[PBE] Re2MoO9 [P4/mmm], under uniaxial strain of -3% in the [110] direction, other dimensions fixed: average nearest-neighbor distance = 1.874 Å, shortest bond length from Re to its first coordination sphere = 1.871 Å, d_max from Re to its first coordination shell = 1.904 Å
[r2SCAN] stibiocolumbite (SbNbO4), +1% (001) biaxial strain, out-of-plane dimension fixed: average nearest-neighbor distance = 1.924 Å, shortest bond length from Sb to its first coordination sphere = 2.021 Å, d_max from Sb to its first coordination shell = 2.634 Å
[PBE+D3(BJ)] NbWN2Cl2 [Cm], +2.4% (100) biaxial strain, out-of-plane dimension fixed: average nearest-neighbor distance = 2.195 Å, shortest bond length from W to its first coordination sphere = 1.973 Å, d_max from W to its first coordination shell = 1.988 Å
[PBEsol] In2NSb [R3m], same cell size and shape as In2NAs: average nearest-neighbor distance = 2.279 Å, average nearest-neighbor distance at the 4-coordinate Sb site = 2.682 Å